Calculated properties

Ca2AgAuSb2 [Pm] | r²SCAN+rVV10 | per-atom electron population of the occupied Ag(4d) states 9.9 | centre of gravity of the occupied Ag 4d states with respect to the Fermi energy -5.83 eV | per-atom electron population of the occupied Au(5d) states 9.8 | centre of gravity of the occupied Au 5d states with respect to the Fermi energy -5.40 eV | per-atom electron population of the occupied Sb(5s) states 1.8 | centre of gravity of the occupied Sb 5s states with respect to the Fermi energy -9.89 eV